Relaxed structures from a DFT study of Si on C's site near the interface of SiO2 on 4H-SiC(11-20)

They can include metastable forms and reference structures, such as a clean host or a free molecule. Learned potentials proposed many of the starting structures, and made any amorphous part.

A periodic cell (C79H4O57Si107), relaxed in HSE06:
247
Lattice="10.6618 0 0 0 10.0772 0 0.455 0.5969 26.1351" pbc="T T T"
C 8.102 2.113 0.545
Si 2.805 0.148 0.631
C 2.828 2.073 0.588
C 6.413 9.522 0.635
Si 8.114 0.211 0.742
Si 4.572 5.189 0.746
C 4.554 7.075 0.685
Si 6.343 7.621 0.683
Si 1.022 2.628 0.765
Si 6.329 2.725 0.785
C 0.933 4.525 0.785
C 6.334 4.595 0.838
Si 9.922 5.349 0.802
C 10.056 7.218 0.764
C 1.085 9.51 0.762
Si 1.181 7.666 0.903
Si 9.02 2.723 2.146
Si 5.448 0.142 2.176
Si 0.128 0.165 2.231
Si 3.697 2.66 2.19
C 7.275 7.103 2.233
Si 9.05 7.766 2.248
C 3.675 9.611 2.204
C 9.018 9.652 2.244
C 0.119 2.048 2.258
C 5.459 2.029 2.266
C 3.684 4.543 2.254
C 9.027 4.613 2.279
Si 1.912 5.153 2.294
Si 7.251 5.22 2.322
Si 3.721 7.707 2.265
C 1.988 7.022 2.38
C 2.791 2.05 3.74
C 8.132 2.079 3.721
C 6.358 9.607 3.732
Si 2.8 0.159 3.752
Si 8.127 0.187 3.765
Si 1.012 2.67 3.79
Si 6.35 2.673 3.786
C 1.016 4.551 3.819
C 6.349 4.563 3.819
Si 4.579 5.19 3.789
Si 9.912 5.204 3.81
C 4.616 7.09 3.783
C 9.919 7.104 3.788
Si 1.038 7.71 3.824
Si 6.381 7.724 3.771
C 1.029 9.599 3.764
Si 0.133 0.157 5.303
Si 5.463 0.156 5.285
C 0.126 2.046 5.316
C 5.461 2.048 5.313
Si 3.683 2.671 5.289
Si 9.015 2.682 5.287
C 3.687 4.561 5.318
C 9.018 4.568 5.328
Si 1.915 5.191 5.335
Si 7.244 5.197 5.336
C 1.926 7.086 5.34
C 7.256 7.092 5.309
Si 3.701 7.712 5.31
Si 9.025 7.722 5.313
C 3.689 9.601 5.292
C 9.014 9.613 5.297
Si 8.127 0.159 6.832
C 2.793 2.047 6.826
C 8.123 2.052 6.825
Si 1.017 2.672 6.85
Si 6.348 2.673 6.848
C 4.588 7.086 6.84
C 9.917 7.091 6.84
Si 6.36 7.714 6.837
C 1.022 9.601 6.838
C 6.352 9.602 6.826
Si 2.798 10.231 6.833
C 1.023 4.559 6.862
C 6.353 4.561 6.86
Si 4.58 5.192 6.852
Si 9.912 5.196 6.852
Si 1.03 7.713 6.852
C 5.456 2.046 8.381
C 10.787 2.049 8.385
Si 3.68 2.669 8.365
Si 9.011 2.673 8.367
C 3.69 4.558 8.384
C 9.02 4.56 8.376
Si 1.917 5.191 8.391
Si 7.245 5.192 8.386
C 1.923 7.085 8.368
C 7.25 7.087 8.368
Si 3.695 7.708 8.371
Si 9.024 7.713 8.366
C 3.686 9.596 8.371
C 9.015 9.602 8.364
Si 5.459 10.23 8.367
Si 10.792 10.233 8.373
C 2.788 2.04 9.891
C 8.114 2.045 9.897
Si 1.014 2.674 9.923
Si 6.341 2.668 9.921
C 1.03 4.56 9.927
C 6.356 4.556 9.919
Si 4.583 5.188 9.919
Si 9.917 5.189 9.901
C 4.586 7.079 9.899
C 9.926 7.083 9.885
Si 1.036 7.708 9.888
Si 6.355 7.709 9.897
C 1.019 9.601 9.909
C 6.345 9.599 9.902
Si 2.796 10.223 9.912
Si 8.12 10.229 9.896
Si 3.669 2.661 11.422
Si 9 2.669 11.427
C 9.028 4.552 11.425
Si 7.254 5.19 11.443
C 1.931 7.081 11.404
C 7.271 7.083 11.407
Si 3.71 7.69 11.443
Si 9.026 7.709 11.402
C 9.012 9.597 11.421
Si 5.454 10.23 11.445
Si 10.779 10.255 11.433
C 5.445 2.047 11.466
C 10.764 2.059 11.461
C 3.697 4.549 11.457
Si 1.929 5.186 11.466
C 3.688 9.577 11.454
C 2.739 1.998 12.893
Si 9.945 5.192 12.935
C 4.681 7.032 12.92
C 9.907 7.073 12.912
Si 6.414 7.718 12.938
Si 0.978 7.78 12.852
C 8.089 2.015 12.953
Si 1.007 2.669 13.01
Si 6.345 2.674 13.009
C 1.067 4.541 13.012
C 6.38 4.558 12.998
Si 4.595 5.143 13.007
C 0.991 9.648 12.97
C 6.335 9.605 12.968
Si 2.784 10.201 12.988
Si 8.113 10.192 12.963
Si 3.617 2.515 14.404
Si 8.957 2.708 14.4
C 9.019 4.579 14.442
C 9.038 9.506 14.448
C 5.415 2.02 14.547
C 10.692 2.045 14.535
Si 7.284 5.287 14.476
C 7.305 7.146 14.492
Si 9.07 7.648 14.479
Si 3.999 7.721 14.476
C 3.771 9.58 14.528
Si 10.703 10.251 14.485
C 3.756 4.389 14.567
Si 1.971 5.012 14.626
Si 5.517 10.226 14.561
Si 1.909 7.186 14.758
H 8.532 9.873 15.347
H 2.913 2.043 15.609
O 6.427 4.987 15.831
O 9.77 6.843 15.79
O 4.892 7.321 15.818
O 6.31 9.503 15.808
O 8.428 2.279 15.912
O 0.292 2.387 15.938
O 5.518 2.649 15.852
O 0.916 4.795 15.864
Si 10 5.217 15.892
O 3.179 9.717 15.864
Si 5.006 4.223 15.973
Si 6.422 7.865 15.991
O 0.6 9.842 15.965
Si 1.823 8.833 16.222
Si 9.65 2.737 16.904
O 9.515 4.355 17.19
O 4.361 4.568 17.397
O 7.086 7.573 17.448
O 1.671 8.081 17.616
O 9.692 2.005 18.314
Si 4.523 4.333 18.976
Si 7.257 8.174 18.955
O 8.69 8.946 19.039
Si 1.755 8.018 19.206
O 5.92 9.066 19.198
O 4.042 2.857 19.329
O 6.069 4.464 19.401
O 3.348 8.101 19.466
O 0.702 9.149 19.677
O 3.827 10.496 19.706
O 3.638 5.375 19.798
Si 9.303 2.188 19.872
O 1.357 6.63 19.943
O 7.757 2.576 20.021
Si 4.508 9.087 19.977
Si 9.828 9.338 20.144
O 7.29 7.123 20.173
Si 3.338 1.803 20.292
O 1.748 2.048 20.256
O 9.584 0.782 20.577
O 10.196 3.288 20.64
Si 6.869 3.767 20.622
Si 2.45 5.783 20.801
Si 0.992 3.048 21.279
O 7.77 4.888 21.33
O 1.735 4.475 21.4
O 9.673 8.483 21.482
O 4.725 8.716 21.531
Si 7.22 6.371 21.6
O 5.853 3.248 21.739
O 3.719 1.867 21.855
O 3.081 6.648 22.022
O 5.692 6.365 22.144
Si 4.468 7.386 22.419
Si 5.028 2.264 22.691
O 0.983 2.368 22.757
O 8.122 6.99 22.785
Si 8.956 8.361 22.904
O 5.901 0.97 23.031
O 7.935 9.557 23.225
Si 7.177 0.685 23.975
O 8.095 2.022 23.968
O 4.445 7.85 23.959
O 10.123 8.275 24.02
O 4.58 2.977 24.053
O 10.04 3.787 24.085
Si 0.859 3.151 24.163
O 2.233 4.022 24.351
O 7.593 4.553 24.471
Si 8.651 3.304 24.783
Si 3.643 3.683 25.141
Si 3.968 8.335 25.409
Si 10.304 8.98 25.448
O 6.472 10.505 25.434
Si 7.766 5.788 25.533
O 7.443 7.408 25.492
O 3.874 9.972 25.498
O 0.775 2.448 25.625
O 4.305 5.109 25.567
O 0.97 9.948 25.558
O 9.152 10.111 25.564
O 9.374 5.651 25.707
O 2.476 7.737 25.721
H 6.013 2.895 25.754
H 1.91 5.526 26.051

A periodic cell (C79H4O57Si107, charge -1, net moment 1 μB), relaxed in HSE06:
247
Lattice="10.6618 0 0 0 10.0772 0 0.455 0.5969 26.1351" pbc="T T T"
C 8.116 2.12 0.546
Si 2.809 0.153 0.63
C 2.833 2.079 0.596
C 6.427 9.521 0.608
Si 8.126 0.213 0.727
Si 4.579 5.192 0.744
C 4.553 7.079 0.674
Si 6.345 7.624 0.675
Si 1.029 2.637 0.756
Si 6.341 2.729 0.784
C 0.939 4.535 0.792
C 6.343 4.599 0.843
Si 9.928 5.36 0.808
C 10.056 7.229 0.755
C 1.086 9.52 0.764
Si 1.181 7.677 0.905
Si 9.024 2.734 2.149
Si 0.129 0.177 2.233
Si 5.452 0.153 2.162
Si 3.698 2.671 2.194
C 7.271 7.114 2.238
Si 9.049 7.778 2.246
C 3.677 9.621 2.208
C 9.017 9.665 2.245
C 5.464 2.042 2.269
C 0.123 2.061 2.257
C 3.685 4.556 2.26
C 9.03 4.627 2.288
Si 1.912 5.166 2.302
Si 7.253 5.23 2.329
Si 3.721 7.717 2.262
C 1.984 7.037 2.391
C 2.791 2.066 3.749
C 8.131 2.096 3.729
C 6.354 9.624 3.733
Si 2.8 0.174 3.758
Si 8.125 0.203 3.77
Si 1.01 2.687 3.796
Si 6.348 2.689 3.793
C 1.014 4.569 3.831
C 6.346 4.58 3.829
Si 4.574 5.207 3.799
Si 9.909 5.222 3.823
C 4.609 7.107 3.794
C 9.912 7.123 3.799
Si 1.033 7.727 3.839
Si 6.377 7.739 3.779
C 1.026 9.617 3.774
Si 0.127 0.178 5.316
Si 5.457 0.176 5.294
C 0.121 2.069 5.327
C 5.455 2.069 5.323
Si 3.677 2.692 5.302
Si 9.009 2.703 5.299
C 3.68 4.584 5.333
C 9.011 4.591 5.343
C 7.245 7.115 5.327
Si 3.692 7.733 5.328
Si 9.017 7.744 5.331
C 3.682 9.623 5.305
C 9.006 9.635 5.311
Si 1.906 5.213 5.353
Si 7.235 5.218 5.352
C 1.914 7.109 5.367
Si 2.788 0.179 6.85
C 2.783 2.074 6.841
C 8.113 2.079 6.839
C 6.34 9.629 6.842
Si 8.116 0.185 6.852
Si 1.005 2.699 6.867
Si 6.336 2.699 6.863
C 1.011 4.588 6.881
C 6.34 4.588 6.878
Si 4.566 5.218 6.874
Si 9.898 5.223 6.875
C 4.571 7.114 6.869
C 9.901 7.12 6.868
Si 1.017 7.74 6.89
Si 6.346 7.74 6.862
C 1.01 9.628 6.857
C 5.44 2.078 8.396
C 10.771 2.081 8.403
Si 3.663 2.701 8.387
Si 8.995 2.704 8.387
C 3.673 4.591 8.406
C 9.003 4.593 8.399
Si 1.898 5.225 8.419
Si 7.227 5.224 8.411
C 1.899 7.12 8.425
C 7.229 7.119 8.401
Si 3.675 7.738 8.411
Si 9.006 7.744 8.403
C 3.67 9.628 8.392
C 8.998 9.634 8.392
Si 5.445 10.26 8.39
Si 10.777 10.262 8.396
C 2.765 2.077 9.911
C 8.094 2.081 9.916
Si 0.991 2.711 9.95
Si 6.319 2.704 9.943
C 1.008 4.6 9.95
C 6.336 4.592 9.942
Si 9.894 5.228 9.933
C 4.558 7.116 9.947
C 9.894 7.122 9.934
Si 6.333 7.744 9.94
C 0.997 9.637 9.93
C 6.326 9.634 9.929
Si 2.776 10.257 9.936
Si 8.101 10.263 9.932
Si 4.561 5.224 9.951
Si 1.008 7.746 9.973
Si 3.639 2.702 11.448
C 5.413 2.084 11.479
C 10.742 2.101 11.49
Si 8.974 2.708 11.452
C 3.67 4.589 11.483
C 9.003 4.596 11.455
Si 1.906 5.246 11.49
Si 7.224 5.231 11.476
C 1.891 7.13 11.514
C 7.229 7.126 11.466
Si 3.665 7.73 11.502
Si 9.007 7.752 11.469
C 3.665 9.619 11.474
C 8.984 9.639 11.467
Si 5.431 10.266 11.476
Si 10.762 10.277 11.463
C 2.699 2.043 12.918
C 8.043 2.057 12.962
Si 6.299 2.711 13.027
Si 0.977 2.751 13.038
C 1.053 4.636 13.03
C 6.338 4.603 13.021
Si 4.554 5.189 13.046
Si 9.915 5.256 12.97
C 4.576 7.083 13.021
C 9.894 7.129 12.983
Si 6.34 7.762 13.001
C 6.3 9.646 13.015
C 0.976 9.667 12.976
Si 2.751 10.237 13.004
Si 8.092 10.234 13.028
Si 1.007 7.781 13.123
Si 3.569 2.569 14.427
Si 8.896 2.78 14.397
C 5.357 2.049 14.55
C 10.622 2.137 14.521
C 8.964 4.639 14.453
Si 7.24 5.342 14.5
C 7.261 7.202 14.528
Si 9.033 7.7 14.534
C 9.069 9.564 14.536
Si 10.739 10.346 14.459
C 3.72 4.436 14.6
Si 1.97 5.16 14.63
Si 3.808 7.748 14.603
C 3.656 9.644 14.562
Si 5.411 10.251 14.589
H 8.557 9.945 15.427
Si 1.76 7.244 15.497
H 2.876 2.091 15.643
O 0.849 4.803 15.777
O 6.388 5.017 15.849
O 9.721 6.879 15.832
O 6.235 9.546 15.824
O 0.994 10.156 15.777
O 8.336 2.344 15.889
O 10.853 2.448 15.935
O 5.474 2.666 15.856
Si 9.95 5.253 15.909
O 4.835 7.368 15.853
Si 4.977 4.242 16.01
Si 6.359 7.909 16.016
Si 2.416 9.427 15.972
Si 9.549 2.786 16.899
O 9.463 4.4 17.201
O 1.58 7.007 17.153
O 7.036 7.586 17.445
O 4.38 4.501 17.466
O 2.671 9.246 17.511
O 9.535 2.025 18.278
Si 1.983 7.881 18.532
Si 4.616 4.131 19.018
Si 7.227 8.196 18.95
O 8.685 8.886 19.008
O 0.713 8.85 19.108
O 3.562 7.811 19.189
O 5.942 9.163 19.177
O 4.242 2.587 19.259
O 6.184 4.262 19.386
O 1.563 6.6 19.639
O 3.597 10.278 19.818
Si 9.361 2.066 19.882
Si 4.473 8.945 19.854
Si 10.028 9.175 19.904
O 3.736 5.064 19.951
O 7.198 7.103 20.136
O 1.848 2.181 20.214
Si 3.377 1.692 20.271
O 7.828 2.388 20.263
O 9.894 0.647 20.37
O 10.214 3.215 20.613
Si 6.952 3.673 20.685
Si 2.477 5.798 20.665
Si 1.03 3.125 21.236
O 7.809 4.883 21.311
O 1.611 4.608 21.373
O 9.902 8.452 21.359
O 4.755 8.601 21.418
Si 7.235 6.366 21.572
O 3.785 1.819 21.83
O 5.902 3.267 21.825
O 3.105 6.617 21.94
O 5.751 6.339 22.23
Si 4.477 7.339 22.371
Si 5.065 2.221 22.694
O 1.038 2.426 22.722
O 8.211 7.052 22.664
Si 9.102 8.393 22.748
O 5.963 0.933 23.012
O 8.095 9.613 23.106
Si 7.263 0.655 23.923
O 4.403 7.862 23.913
O 8.132 2.026 23.972
O 10.185 8.299 23.965
O 4.574 2.892 24.075
Si 0.889 3.18 24.134
O 10.062 3.805 24.082
O 2.261 4.048 24.36
O 7.609 4.558 24.472
Si 8.676 3.314 24.776
Si 3.665 3.667 25.134
Si 3.968 8.338 25.375
Si 10.32 8.979 25.409
O 6.523 10.452 25.38
Si 7.774 5.792 25.535
O 7.449 7.408 25.488
O 3.884 9.976 25.503
O 0.797 2.466 25.603
O 4.339 5.089 25.564
O 0.979 9.957 25.558
O 9.164 10.107 25.551
O 9.38 5.653 25.716
O 2.479 7.745 25.728
H 6.031 2.879 25.755
H 1.917 5.536 26.058

A periodic cell (C79H4O57Si107, charge -1, net moment 1 μB), relaxed in HSE06:
247
Lattice="10.6618 0 0 0 10.0772 0 0.455 0.5969 26.1351" pbc="T T T"
C 8.113 2.118 0.545
Si 2.808 0.148 0.625
C 2.833 2.074 0.602
C 6.424 9.521 0.614
Si 8.125 0.213 0.727
Si 4.578 5.191 0.735
C 4.553 7.079 0.652
Si 6.347 7.623 0.672
Si 1.031 2.636 0.777
Si 6.341 2.73 0.788
C 0.943 4.534 0.793
C 6.344 4.6 0.838
Si 9.93 5.356 0.805
C 10.055 7.225 0.75
C 1.083 9.515 0.755
Si 1.181 7.673 0.899
Si 0.134 0.177 2.23
Si 5.457 0.154 2.166
Si 3.705 2.672 2.197
Si 9.029 2.735 2.151
C 7.276 7.115 2.232
Si 9.054 7.778 2.244
C 3.682 9.621 2.199
C 9.021 9.665 2.241
C 5.469 2.042 2.272
C 0.128 2.062 2.271
C 3.693 4.558 2.255
C 9.035 4.627 2.285
Si 1.92 5.168 2.301
Si 7.258 5.232 2.325
Si 3.726 7.717 2.251
C 1.991 7.039 2.382
C 2.802 2.069 3.749
C 8.141 2.099 3.73
C 6.365 9.627 3.73
Si 2.81 0.176 3.753
Si 8.135 0.206 3.769
Si 1.02 2.69 3.803
Si 6.358 2.692 3.794
C 1.025 4.573 3.83
C 6.357 4.583 3.827
Si 4.585 5.21 3.795
Si 9.919 5.225 3.82
C 4.619 7.11 3.781
C 9.923 7.126 3.793
Si 1.045 7.73 3.835
Si 6.387 7.743 3.776
C 1.036 9.62 3.769
Si 0.142 0.183 5.315
Si 5.473 0.182 5.292
C 0.136 2.074 5.331
C 5.471 2.075 5.323
Si 3.692 2.698 5.301
Si 9.025 2.708 5.301
C 3.696 4.59 5.329
C 9.027 4.596 5.341
Si 7.25 5.224 5.349
C 7.261 7.12 5.32
Si 3.708 7.738 5.321
Si 9.032 7.749 5.328
C 3.698 9.628 5.295
C 9.022 9.64 5.307
Si 1.922 5.219 5.352
C 1.93 7.114 5.36
Si 2.809 0.187 6.841
C 2.803 2.082 6.838
C 8.133 2.086 6.84
C 6.362 9.636 6.835
Si 8.137 0.192 6.85
Si 1.026 2.707 6.87
Si 6.357 2.706 6.863
C 1.031 4.596 6.881
C 6.361 4.596 6.875
Si 4.586 5.227 6.87
Si 9.918 5.23 6.874
C 4.591 7.121 6.857
C 9.921 7.127 6.862
Si 1.037 7.747 6.887
Si 6.366 7.747 6.857
C 1.03 9.636 6.851
Si 5.471 0.193 8.383
Si 10.803 0.195 8.394
C 5.466 2.087 8.394
C 10.796 2.091 8.405
Si 3.689 2.712 8.382
Si 9.021 2.714 8.389
C 3.697 4.601 8.402
C 9.027 4.603 8.398
Si 1.922 5.236 8.421
Si 7.252 5.233 8.409
C 1.923 7.13 8.419
C 7.254 7.128 8.392
Si 3.699 7.748 8.402
Si 9.031 7.753 8.401
C 3.697 9.638 8.373
C 9.026 9.643 8.386
C 2.795 2.091 9.903
C 8.125 2.092 9.919
Si 6.35 2.715 9.941
C 6.363 4.604 9.941
Si 4.588 5.237 9.948
Si 9.921 5.239 9.934
C 4.588 7.128 9.934
C 9.923 7.133 9.93
Si 6.362 7.755 9.933
C 6.361 9.645 9.917
C 1.029 9.651 9.923
Si 2.808 10.27 9.915
Si 8.135 10.274 9.931
Si 1.021 2.725 9.953
C 1.036 4.613 9.954
Si 1.037 7.759 9.972
Si 3.674 2.722 11.438
C 3.706 9.634 11.433
C 5.449 2.099 11.476
C 10.777 2.117 11.496
Si 9.01 2.721 11.456
C 3.7 4.607 11.48
C 9.033 4.609 11.457
Si 7.254 5.245 11.476
Si 1.933 5.261 11.501
C 1.921 7.146 11.512
C 7.261 7.138 11.457
Si 3.696 7.745 11.489
Si 9.042 7.762 11.47
C 9.028 9.65 11.46
Si 5.473 10.28 11.463
Si 10.8 10.293 11.461
C 2.736 2.067 12.9
Si 2.796 10.263 12.947
C 8.088 2.068 12.97
Si 6.34 2.729 13.024
Si 1.017 2.771 13.049
C 6.368 4.62 13.022
Si 4.58 5.211 13.049
Si 9.949 5.268 12.976
C 4.602 7.105 13.011
C 9.931 7.141 12.986
Si 6.372 7.775 12.991
C 1.023 9.686 12.964
C 6.364 9.661 12.992
Si 8.152 10.243 13.026
C 1.084 4.655 13.05
Si 1.049 7.804 13.135
Si 3.608 2.589 14.409
Si 8.949 2.774 14.41
C 3.739 9.686 14.436
C 5.398 2.074 14.543
C 10.684 2.125 14.547
C 8.998 4.638 14.46
Si 7.269 5.351 14.505
C 7.293 7.212 14.517
Si 9.066 7.709 14.537
C 9.137 9.572 14.546
Si 10.828 10.33 14.485
C 3.744 4.456 14.603
Si 3.814 7.811 14.579
Si 5.477 10.276 14.552
Si 1.999 5.223 14.668
H 8.616 9.957 15.431
Si 1.792 7.349 15.472
H 2.917 2.09 15.623
O 5.525 2.693 15.845
O 0.879 4.827 15.816
O 9.717 6.881 15.85
O 4.848 7.395 15.814
O 6.289 9.558 15.788
O 1.126 10.081 15.78
O 8.394 2.342 15.908
O 6.407 5.048 15.86
Si 9.976 5.261 15.912
O 10.915 2.434 15.967
Si 5 4.258 16.002
Si 6.37 7.923 15.986
Si 2.705 9.73 15.974
Si 9.604 2.793 16.913
O 9.497 4.405 17.212
O 1.513 7.229 17.165
O 3.362 9.886 17.335
O 7.012 7.572 17.431
O 4.362 4.493 17.455
O 9.597 2.049 18.307
Si 1.665 7.598 18.728
Si 7.082 8.185 18.937
Si 4.546 4.092 19.002
O 3.228 7.86 19.122
O 8.508 8.95 19.056
O 5.73 9.067 19.084
O 0.536 8.715 19.155
O 4.163 2.553 19.252
O 6.098 4.257 19.402
O 1.363 6.343 19.747
Si 4.26 8.919 19.761
Si 9.325 2.066 19.892
O 3.628 5.018 19.93
Si 9.859 9.161 19.942
O 3.427 10.25 19.947
O 7.102 7.112 20.145
O 1.759 2.157 20.237
O 7.779 2.395 20.201
Si 3.296 1.692 20.289
O 9.835 0.634 20.385
O 10.142 3.173 20.726
Si 6.91 3.669 20.671
Si 2.397 5.635 20.769
Si 0.957 3.013 21.333
O 7.765 4.889 21.278
O 4.614 8.478 21.296
O 9.779 8.421 21.378
O 1.585 4.473 21.535
Si 7.157 6.354 21.569
O 3.732 1.891 21.836
O 5.902 3.246 21.837
O 3.016 6.541 21.967
O 5.67 6.291 22.22
Si 4.398 7.295 22.346
Si 5.03 2.225 22.699
O 8.11 7.034 22.688
O 0.991 2.285 22.798
Si 9.011 8.367 22.788
O 5.9 0.914 23.014
O 8.025 9.6 23.128
Si 7.204 0.658 23.931
O 4.353 7.874 23.869
O 8.081 2.025 23.967
O 10.129 8.281 23.97
O 4.575 2.898 24.086
O 10.052 3.766 24.084
Si 0.869 3.119 24.173
O 2.24 3.994 24.364
O 7.608 4.559 24.466
Si 8.655 3.3 24.775
Si 3.653 3.657 25.145
Si 3.957 8.336 25.355
Si 10.306 8.974 25.41
O 6.495 10.456 25.394
Si 7.78 5.79 25.532
O 7.458 7.408 25.486
O 0.972 9.948 25.547
O 3.871 9.974 25.488
O 9.159 10.11 25.546
O 4.32 5.088 25.561
O 0.774 2.447 25.651
O 9.387 5.646 25.709
O 2.473 7.738 25.718
H 6.029 2.885 25.759
H 1.921 5.528 26.056

A periodic cell (C79H4O57Si107, charge -2), relaxed in HSE06:
247
Lattice="10.6618 0 0 0 10.0772 0 0.455 0.5969 26.1351" pbc="T T T"
C 8.118 2.124 0.544
Si 2.812 0.157 0.63
C 2.834 2.082 0.596
C 6.429 9.526 0.607
Si 8.129 0.217 0.727
Si 4.581 5.195 0.743
C 4.558 7.083 0.675
C 10.06 7.233 0.75
Si 6.349 7.628 0.675
Si 1.029 2.64 0.754
Si 6.343 2.733 0.784
C 0.941 4.539 0.788
C 6.345 4.603 0.84
Si 9.93 5.364 0.805
C 1.089 9.524 0.76
Si 1.185 7.681 0.901
Si 9.027 2.738 2.15
Si 0.133 0.181 2.231
Si 5.456 0.157 2.163
Si 3.7 2.674 2.195
C 7.276 7.118 2.234
Si 9.053 7.782 2.244
C 3.681 9.625 2.205
C 9.02 9.668 2.242
C 5.466 2.046 2.267
C 0.126 2.065 2.255
C 3.689 4.56 2.256
C 9.034 4.631 2.284
Si 1.915 5.17 2.3
Si 7.256 5.234 2.327
Si 3.725 7.721 2.262
C 1.988 7.041 2.384
C 2.795 2.07 3.745
C 8.135 2.1 3.726
C 6.359 9.628 3.729
Si 2.804 0.178 3.758
Si 8.13 0.206 3.77
Si 1.013 2.69 3.796
Si 6.351 2.692 3.793
C 1.018 4.573 3.826
C 6.35 4.584 3.825
Si 4.579 5.211 3.799
Si 9.913 5.225 3.822
C 4.614 7.111 3.788
C 9.918 7.127 3.793
Si 1.039 7.731 3.835
Si 6.382 7.743 3.778
C 1.03 9.621 3.769
Si 0.132 0.182 5.316
Si 5.463 0.18 5.295
C 0.125 2.073 5.322
C 5.46 2.073 5.319
Si 3.681 2.696 5.303
Si 9.014 2.707 5.301
C 3.685 4.588 5.328
C 9.016 4.595 5.338
C 7.252 7.119 5.32
Si 3.699 7.737 5.325
Si 9.023 7.747 5.33
C 3.687 9.626 5.3
C 9.012 9.639 5.307
Si 1.911 5.217 5.352
Si 7.24 5.222 5.352
C 1.921 7.113 5.354
C 2.788 2.078 6.836
C 8.118 2.082 6.834
C 1.016 9.632 6.85
C 6.347 9.632 6.837
Si 2.794 0.183 6.851
Si 8.123 0.188 6.855
Si 1.01 2.703 6.869
Si 6.341 2.702 6.866
C 1.017 4.592 6.875
C 6.347 4.592 6.873
Si 4.572 5.223 6.874
Si 9.905 5.227 6.876
C 4.58 7.117 6.856
C 9.909 7.123 6.86
Si 1.026 7.743 6.883
Si 6.354 7.743 6.861
C 5.446 2.081 8.392
C 10.776 2.084 8.398
Si 3.668 2.704 8.389
Si 9.001 2.708 8.39
C 3.679 4.594 8.4
C 9.01 4.596 8.394
Si 1.904 5.23 8.42
Si 7.235 5.227 8.413
C 1.91 7.124 8.402
C 7.241 7.122 8.39
Si 3.685 7.742 8.403
Si 9.018 7.747 8.406
C 3.677 9.632 8.385
C 9.006 9.637 8.388
Si 5.452 10.263 8.393
Si 10.785 10.266 8.399
C 2.769 2.08 9.904
C 8.1 2.083 9.911
Si 6.325 2.707 9.946
C 1.014 4.601 9.944
C 6.343 4.596 9.937
Si 9.903 5.232 9.936
C 4.577 7.12 9.923
C 9.91 7.125 9.925
Si 6.35 7.746 9.939
C 1.004 9.641 9.923
C 6.336 9.637 9.925
Si 2.782 10.26 9.94
Si 8.111 10.264 9.939
Si 0.996 2.715 9.954
Si 4.567 5.229 9.951
Si 1.024 7.747 9.962
Si 3.64 2.707 11.449
C 5.415 2.086 11.473
C 10.748 2.106 11.489
Si 8.982 2.711 11.453
C 3.674 4.591 11.473
C 9.011 4.6 11.451
Si 7.234 5.237 11.478
Si 1.912 5.257 11.492
C 1.91 7.131 11.463
C 7.26 7.13 11.453
Si 3.679 7.729 11.481
Si 9.042 7.751 11.483
C 3.671 9.623 11.468
C 8.995 9.64 11.466
Si 5.435 10.267 11.479
Si 10.774 10.277 11.473
C 2.7 2.053 12.91
C 8.042 2.054 12.95
Si 6.298 2.711 13.028
Si 0.981 2.766 13.05
C 6.337 4.602 13.013
C 1.061 4.651 13.038
Si 4.553 5.203 13.041
Si 9.929 5.266 12.975
C 4.616 7.087 12.966
C 9.943 7.134 12.992
Si 6.353 7.763 12.986
C 6.304 9.649 13.013
C 0.987 9.669 12.971
Si 2.752 10.242 13.015
Si 8.099 10.229 13.034
Si 1.126 7.768 13.152
Si 3.562 2.587 14.422
Si 8.89 2.777 14.384
C 8.958 4.633 14.442
C 5.347 2.05 14.546
C 10.611 2.129 14.52
Si 7.24 5.345 14.491
C 7.271 7.202 14.513
Si 3.72 7.724 14.503
Si 9.055 7.687 14.54
C 9.081 9.556 14.54
Si 10.756 10.336 14.46
C 3.709 4.458 14.595
C 3.639 9.643 14.565
Si 5.384 10.241 14.591
Si 1.935 5.201 14.686
H 8.566 9.936 15.429
H 2.86 2.111 15.631
Si 1.747 7.225 15.578
O 0.808 4.706 15.787
O 6.389 5.019 15.843
O 4.804 7.355 15.768
O 6.221 9.537 15.82
O 1.015 10.2 15.777
O 8.299 2.335 15.866
O 10.807 2.402 15.947
O 5.458 2.675 15.853
Si 9.936 5.226 15.913
O 9.674 6.848 15.865
Si 4.968 4.258 15.993
Si 6.315 7.893 15.98
Si 2.385 9.37 15.981
Si 9.504 2.767 16.886
O 9.414 4.375 17.201
O 1.609 6.945 17.255
O 6.971 7.579 17.436
O 4.381 4.51 17.462
O 2.646 9.24 17.539
O 9.483 2.007 18.272
Si 1.981 7.888 18.56
Si 7.206 8.19 18.927
Si 4.595 4.144 19.01
O 8.67 8.872 18.989
O 0.699 8.868 19.121
O 3.567 7.806 19.22
O 5.943 9.173 19.202
O 4.237 2.593 19.26
O 6.158 4.285 19.405
O 1.543 6.658 19.748
O 3.602 10.28 19.848
Si 9.333 2.063 19.872
O 3.696 5.055 19.949
Si 4.473 8.944 19.87
Si 10.005 9.175 19.892
O 7.192 7.104 20.13
O 1.84 2.177 20.218
Si 3.374 1.7 20.271
O 7.805 2.397 20.27
O 9.85 0.643 20.374
O 10.202 3.204 20.604
Si 6.94 3.688 20.687
Si 2.465 5.798 20.703
Si 1.015 3.117 21.235
O 7.817 4.887 21.308
O 1.596 4.598 21.399
O 9.881 8.455 21.353
O 4.751 8.597 21.439
Si 7.242 6.371 21.563
O 3.78 1.845 21.833
O 5.904 3.288 21.845
O 3.126 6.578 21.991
O 5.765 6.335 22.236
Si 4.489 7.329 22.384
Si 5.062 2.234 22.695
O 1.022 2.413 22.723
O 8.211 7.052 22.667
Si 9.095 8.397 22.744
O 5.958 0.942 23.01
O 8.086 9.613 23.112
Si 7.257 0.66 23.92
O 4.428 7.86 23.926
O 8.132 2.03 23.971
O 10.183 8.307 23.96
O 4.576 2.891 24.084
Si 0.888 3.177 24.13
O 10.062 3.809 24.084
O 2.261 4.043 24.355
O 7.611 4.561 24.471
Si 8.676 3.316 24.775
Si 3.663 3.67 25.136
Si 3.976 8.341 25.379
Si 10.322 8.984 25.405
O 6.522 10.459 25.379
Si 7.776 5.797 25.532
O 7.451 7.413 25.486
O 3.887 9.98 25.502
O 9.169 10.113 25.55
O 0.798 2.468 25.602
O 4.337 5.093 25.564
O 0.983 9.961 25.553
O 9.382 5.66 25.713
O 2.484 7.75 25.723
H 6.035 2.886 25.754
H 1.918 5.539 26.053
